Computed values

Q: What does ωB97X-D3(BJ) give for gaseous SeCl(NMe2)⁻ (doublet, in loosely held pieces, anion of: chloro(dimethylamido)selenium)?
A: The net atomic charge of selenium in the Hirshfeld scheme is -0.17 e, the net atomic charge of chlorine in the Hirshfeld scheme is -0.79 e, the Hirshfeld Nα − Nβ for the Se atom is 0.54 and the Hirshfeld Nα − Nβ for the Cl atom is 0.00.

Q: What does r²SCAN give for a Si vacancy near the SiO₂/4H-SiC interface, with SiO₂ on both polar faces (3.8 Å into the 4H-SiC from interface 2, the C face, (000-1), of 4H-SiC against SiO2, at a site bonded to 4 C, Fermi level at the VBM of 4H-SiC, against Si) (remark: one site in one model; not checked against measurements)?
A: The formation energy, charge state -1 is 8.51 eV, the formation energy, charge state -2 is 10.56 eV, the formation energy, charge state -3 is 13.12 eV and the formation energy, charge state -4 is 16.19 eV.

Q: What does scalar-relativistic PBE0 give for an isolated neutral Br–Zr atom pair (lowest electronic state found, classical scattering by the repulsive part of the potential, by centre-of-mass energy) (remark: not checked against measurements)?
A: The elastic momentum-transfer cross section Qm at 100 eV is 4.84 Å², the elastic momentum-transfer cross section Qm at 300 eV is 2.95 Å², the elastic momentum-transfer cross section Qm at 1000 eV is 1.54 Å² and the elastic momentum-transfer cross section Qm at 3000 eV is 0.814 Å².

Task: estimate the optB88-vdW//rev-vdW-DF2 result for atomic N adsorbed on Co/Si-terminated CoSi(100) precovered with 9.4 SiCl per nm² (1.17 nm² cell) (remark: the same calculation in rev-vdW-DF2 missed its lab check on clean surfaces).
Answer: formation energy ΔEf with respect to gaseous NH₃ and H₂ 1.35 eV and change in adsorption energy relative to the clean surface (positive = weaker binding) 0.67 eV

Task: estimate the transition-state theory on CCSD(T)//PBE0-D3(BJ) result for the gas-phase reaction TiCp2Cl2 + HF → TiCp2FCl + HCl (remark: not checked against measurements; the barrier from the reactants' complex may be much higher).
Answer: common logarithm of the pseudo-unimolecular rate constant in s⁻¹ at 200 °C with the co-reactant at 100 Pa -2.7, common logarithm of the pseudo-unimolecular rate constant in s⁻¹ at 300 °C with the co-reactant at 100 Pa -1.7 and common logarithm of the pseudo-unimolecular rate constant in s⁻¹ at 400 °C with the co-reactant at 100 Pa -1.1

Q: What does LDA on r²SCAN+rVV10 geometries give for Mg dopant on the Hf site at the 180° (010) domain wall in orthorhombic Pca2_1 Hf₀.₅Zr₀.₅O₂ (with the tetragonal pattern reversed and the polar layers in register, which is locally Pbca, cations ordered in planes that alternate along c, charge -2, defect at (0, 0, 0) of the non-polar parent's cell, one defect per 53 Å² of wall, wall moving with oxygen crossing the cation plane) (remark: not checked against measurements)?
A: The clean-wall barrier for an equal wall area is 0.766 eV.

Task: estimate the r²SCAN result for polar orthorhombic Hf₀.₅Zr₀.₅O₂ (space group 29) with cation-site La at 6.25% and compensating O vacancies on 1.56% of the O sublattice ((111) film at +1% biaxial strain, one quasi-random Hf15Zr15La2O63 cell, lowest unconstrained path found for polarization reversal in 32 formula units) (remark: not checked against measurements; may be too low).
Answer: transition-state energy for polarization switching, relative to the initial polar state 29.1 meV per formula unit

Q: What does HSE give for tetragonal Ir₂BaB₂ in I4/mmm (r2SCAN structure)?
A: The product of bulk resistivity and electron mean free path for current along a, with constant mean free path is 27.4 ×10⁻¹⁶ Ω m², the ρ₀λ product along c (constant mean free path approximation) is 50.9 ×10⁻¹⁶ Ω m² and the ρλ product (constant mean free path, from the direction-averaged conductivity) is 32.4 ×10⁻¹⁶ Ω m².